At the DFT (r2SCAN) level, rubidium tetraperoxoniobate (Rb₃Nb(O₂)₄) in I4̄2m (remark: signs depend on the cell's orientation) shows a linear EO (Pockels) coefficient r63 of 1.83 pm/V and a linear EO (Pockels) coefficient r41 of 0.39 pm/V.
At the DFT (r2SCAN) level, calcium borohydride borate (Ca₃(BH₄)₃(BO₃)) in Cmc2₁ (remark: signs depend on the cell's orientation) shows a linear EO (Pockels) coefficient r13 of -0.67 pm/V, a linear EO (Pockels) coefficient r51 of -0.47 pm/V, a linear EO (Pockels) coefficient r33 of 0.35 pm/V, a linear EO (Pockels) coefficient r42 of 0.03 pm/V and a linear EO (Pockels) coefficient r23 of 0.00 pm/V.
At the DFT (r2SCAN) level, CuAuIn₂S₄ in Fmm2 (remark: signs depend on the cell's orientation) shows a linear EO (Pockels) coefficient r42 of -6.13 pm/V, a linear EO (Pockels) coefficient r33 of -4.26 pm/V, a linear EO (Pockels) coefficient r51 of 4.02 pm/V, a linear EO (Pockels) coefficient r23 of -3.84 pm/V and a linear EO (Pockels) coefficient r13 of 1.96 pm/V.
At the DFT (r2SCAN) level, CsVO₂(SeO₃) in P2₁ (remark: signs depend on the cell's orientation) shows a linear EO (Pockels) coefficient r22 of 5.11 pm/V, a linear EO (Pockels) coefficient r43 of 3.32 pm/V, a linear EO (Pockels) coefficient r12 of 2.85 pm/V, a linear EO (Pockels) coefficient r32 of 2.56 pm/V, a linear EO (Pockels) coefficient r61 of 2.22 pm/V and a linear EO (Pockels) coefficient r41 of -2.01 pm/V.
At the r2SCAN and r2SCAN+rVV10 level, Ag₃NbTe₂Se₂ in Cmm2 (remark: signs depend on the cell's orientation) shows a linear EO (Pockels) coefficient r51 of 1.16 pm/V, a linear EO (Pockels) coefficient r33 of -0.59 pm/V, a linear EO (Pockels) coefficient r13 of 0.31 pm/V, a linear EO (Pockels) coefficient r23 of -0.18 pm/V and a linear EO (Pockels) coefficient r42 of 0.05 pm/V.
At the r2SCAN and r2SCAN+rVV10 level, cadmium hydroxychloride (Cd(OH)Cl) in P6₃mc (remark: signs depend on the cell's orientation) shows a linear EO (Pockels) coefficient r33 of -5.78 pm/V, a linear EO (Pockels) coefficient r51 of 0.82 pm/V and a linear EO (Pockels) coefficient r13 of 0.05 pm/V.
According to r2SCAN and r2SCAN+rVV10, AgCd₂InS₄ in I4̄2m (remark: signs depend on the cell's orientation) has a linear EO (Pockels) coefficient r63 of 3.10 pm/V and a linear EO (Pockels) coefficient r41 of 2.93 pm/V.
According to DFT (r2SCAN), Ba₆Nb₂O₁₁ in P1 (remark: signs depend on the cell's orientation) has a linear EO (Pockels) coefficient r42 of -0.19 pm/V, a linear EO (Pockels) coefficient r41 of -0.14 pm/V, a linear EO (Pockels) coefficient r63 of 0.13 pm/V, a linear EO (Pockels) coefficient r53 of 0.05 pm/V, a linear EO (Pockels) coefficient r31 of -0.03 pm/V and a linear EO (Pockels) coefficient r33 of -0.01 pm/V.
According to r2SCAN and r2SCAN+rVV10, ordered Sn₀.₂₅Ge₀.₇₅Se in Pm (remark: signs depend on the cell's orientation) has a linear EO (Pockels) coefficient r42 of 0.21 pm/V, a linear EO (Pockels) coefficient r31 of -0.12 pm/V, a linear EO (Pockels) coefficient r23 of 0.04 pm/V and a linear EO (Pockels) coefficient r21 of -0.01 pm/V.
According to DFT (r2SCAN), MgBeSi2P4 in I-4 (remark: signs depend on the cell's orientation) has a linear EO (Pockels) coefficient r63 of 1.72 pm/V, a linear EO (Pockels) coefficient r41 of 1.54 pm/V, a linear EO (Pockels) coefficient r13 of -0.37 pm/V and a linear EO (Pockels) coefficient r51 of -0.30 pm/V.
According to r2SCAN and r2SCAN+rVV10, TeSe in P1 (remark: signs depend on the cell's orientation) has a linear EO (Pockels) coefficient r53 of -2.28 pm/V, a linear EO (Pockels) coefficient r13 of 2.04 pm/V, a linear EO (Pockels) coefficient r31 of -2.04 pm/V, a linear EO (Pockels) coefficient r43 of 1.97 pm/V, a linear EO (Pockels) coefficient r61 of 1.58 pm/V and a linear EO (Pockels) coefficient r12 of 1.32 pm/V.
According to DFT (r2SCAN), SrAlSiN₃ in P2₁ (remark: signs depend on the cell's orientation) has a linear EO (Pockels) coefficient r12 of -0.13 pm/V and a linear EO (Pockels) coefficient r43 of 0.01 pm/V.
According to DFT (r2SCAN), ordered CuBSe₀.₅S₁.₅ in C2 (remark: signs depend on the cell's orientation) has a linear EO (Pockels) coefficient r12 of -0.67 pm/V, a linear EO (Pockels) coefficient r52 of 0.63 pm/V, a linear EO (Pockels) coefficient r32 of 0.61 pm/V, a linear EO (Pockels) coefficient r63 of 0.59 pm/V, a linear EO (Pockels) coefficient r61 of -0.39 pm/V and a linear EO (Pockels) coefficient r43 of 0.33 pm/V.
According to DFT (r2SCAN), BaAl4S7 in Pmn21 (remark: signs depend on the cell's orientation) has a linear EO (Pockels) coefficient r33 of 2.51 pm/V, a linear EO (Pockels) coefficient r13 of -1.28 pm/V, a linear EO (Pockels) coefficient r23 of -0.70 pm/V, a linear EO (Pockels) coefficient r51 of -0.57 pm/V and a linear EO (Pockels) coefficient r42 of -0.47 pm/V.
At the r2SCAN and r2SCAN+rVV10 level, In₂AlAs₃ in I4̄m2 (remark: signs depend on the cell's orientation) shows a linear EO (Pockels) coefficient r51 of -2.23 pm/V and a linear EO (Pockels) coefficient r13 of -1.84 pm/V.
At the r2SCAN and r2SCAN+rVV10 level, cesium tellurite (Cs₂TeO₃) in P321 (remark: signs depend on the cell's orientation) shows a linear EO (Pockels) coefficient r11 of -2.42 pm/V and a linear EO (Pockels) coefficient r41 of -1.06 pm/V.
At the DFT (r2SCAN) level, CdZnS2 in Cm (remark: signs depend on the cell's orientation) shows a linear EO (Pockels) coefficient r51 of -1.11 pm/V, a linear EO (Pockels) coefficient r62 of 1.09 pm/V, a linear EO (Pockels) coefficient r21 of 1.05 pm/V and a linear EO (Pockels) coefficient r13 of -1.02 pm/V.
At the DFT (r2SCAN) level, Ba3Ta6Si4O26 in P-62m (remark: signs depend on the cell's orientation) shows a linear EO (Pockels) coefficient r11 of -0.61 pm/V.
At the DFT (r2SCAN) level, CaGa₂Sb₂O₇ in R32 (remark: signs depend on the cell's orientation) shows a linear EO (Pockels) coefficient r11 of 3.20 pm/V and a linear EO (Pockels) coefficient r41 of 0.75 pm/V.
At the DFT (r2SCAN) level, ordered Hf₀.₅Zr₀.₅RhSb in R3m (remark: signs depend on the cell's orientation) shows a linear EO (Pockels) coefficient r33 of -0.26 pm/V, a linear EO (Pockels) coefficient r22 of 0.20 pm/V, a linear EO (Pockels) coefficient r13 of 0.15 pm/V and a linear EO (Pockels) coefficient r51 of 0.14 pm/V.
According to DFT (r2SCAN), InAl₂F₉ in P321 (remark: signs depend on the cell's orientation) has a linear EO (Pockels) coefficient r41 of -0.48 pm/V and a linear EO (Pockels) coefficient r11 of -0.20 pm/V.
According to r2SCAN and r2SCAN+rVV10, calcium amidoborane (CaB₂N₂H₁₀) in C2 (remark: signs depend on the cell's orientation) has a linear EO (Pockels) coefficient r22 of -1.15 pm/V, a linear EO (Pockels) coefficient r61 of -0.56 pm/V, a linear EO (Pockels) coefficient r12 of 0.41 pm/V, a linear EO (Pockels) coefficient r63 of 0.40 pm/V, a linear EO (Pockels) coefficient r41 of 0.26 pm/V and a linear EO (Pockels) coefficient r43 of 0.23 pm/V.
At the r2SCAN and r2SCAN+rVV10 level, Sn2SeS in Pmn21 (remark: signs depend on the cell's orientation) shows a linear EO (Pockels) coefficient r33 of -3.75 pm/V, a linear EO (Pockels) coefficient r51 of -2.36 pm/V, a linear EO (Pockels) coefficient r13 of -2.20 pm/V, a linear EO (Pockels) coefficient r23 of 0.76 pm/V and a linear EO (Pockels) coefficient r42 of -0.76 pm/V.
At the r2SCAN and r2SCAN+rVV10 level, CsC4O3SF9 in P21 (remark: signs depend on the cell's orientation) shows a linear EO (Pockels) coefficient r32 of -0.39 pm/V, a linear EO (Pockels) coefficient r43 of -0.24 pm/V, a linear EO (Pockels) coefficient r63 of -0.20 pm/V, a linear EO (Pockels) coefficient r41 of 0.09 pm/V, a linear EO (Pockels) coefficient r61 of -0.08 pm/V and a linear EO (Pockels) coefficient r12 of 0.05 pm/V.
According to DFT (r2SCAN), Pr₃Si₆N₁₁ in P4bm (remark: signs depend on the cell's orientation) has a linear EO (Pockels) coefficient r13 of -1.97 pm/V, a linear EO (Pockels) coefficient r33 of -0.97 pm/V and a linear EO (Pockels) coefficient r51 of -0.68 pm/V.
At the DFT (r2SCAN) level, stannum indium sulfide (In₄SnS₈) in R3m (remark: signs depend on the cell's orientation) shows a linear EO (Pockels) coefficient r33 of 4.59 pm/V, a linear EO (Pockels) coefficient r22 of 1.90 pm/V, a linear EO (Pockels) coefficient r13 of -1.84 pm/V and a linear EO (Pockels) coefficient r51 of -1.38 pm/V.
At the DFT (r2SCAN) level, tricalcium silicate (Ca₃SiO₅) in P6₃mc (remark: signs depend on the cell's orientation) shows a linear EO (Pockels) coefficient r33 of 1.90 pm/V, a linear EO (Pockels) coefficient r13 of -0.81 pm/V and a linear EO (Pockels) coefficient r51 of -0.52 pm/V.
At the DFT (r2SCAN) level, ordered Ba₀.₇₅Sr₀.₂₅MoO₄ in P1 (remark: signs depend on the cell's orientation) shows a linear EO (Pockels) coefficient r33 of 0.25 pm/V, a linear EO (Pockels) coefficient r61 of -0.24 pm/V, a linear EO (Pockels) coefficient r12 of -0.21 pm/V, a linear EO (Pockels) coefficient r23 of -0.17 pm/V, a linear EO (Pockels) coefficient r42 of -0.16 pm/V and a linear EO (Pockels) coefficient r22 of 0.13 pm/V.
According to r2SCAN and r2SCAN+rVV10, TeS in P1 (remark: signs depend on the cell's orientation) has a linear EO (Pockels) coefficient r31 of -3.63 pm/V, a linear EO (Pockels) coefficient r63 of -3.61 pm/V, a linear EO (Pockels) coefficient r13 of 3.11 pm/V, a linear EO (Pockels) coefficient r23 of -3.08 pm/V, a linear EO (Pockels) coefficient r43 of 2.41 pm/V and a linear EO (Pockels) coefficient r41 of -1.69 pm/V.
According to DFT (r2SCAN), BaW₂TeO₉ in P2₁ (remark: signs depend on the cell's orientation) has a linear EO (Pockels) coefficient r12 of 3.63 pm/V, a linear EO (Pockels) coefficient r32 of 3.47 pm/V, a linear EO (Pockels) coefficient r22 of 2.57 pm/V, a linear EO (Pockels) coefficient r52 of -2.28 pm/V, a linear EO (Pockels) coefficient r41 of -1.47 pm/V and a linear EO (Pockels) coefficient r43 of 1.20 pm/V.
At the r2SCAN and r2SCAN+U level, CoAl₃O₆ in R3 (remark: signs depend on the cell's orientation) shows a linear EO (Pockels) coefficient r33 of -1.73 pm/V, a linear EO (Pockels) coefficient r13 of 1.33 pm/V, a linear EO (Pockels) coefficient r11 of -0.74 pm/V, a linear EO (Pockels) coefficient r22 of 0.67 pm/V, a linear EO (Pockels) coefficient r41 of 0.44 pm/V and a linear EO (Pockels) coefficient r51 of 0.02 pm/V.
According to DFT (r2SCAN), AgZnAsO₄ in I4̄ (remark: signs depend on the cell's orientation) has a linear EO (Pockels) coefficient r63 of 1.77 pm/V, a linear EO (Pockels) coefficient r13 of 0.44 pm/V, a linear EO (Pockels) coefficient r51 of -0.25 pm/V and a linear EO (Pockels) coefficient r41 of -0.23 pm/V.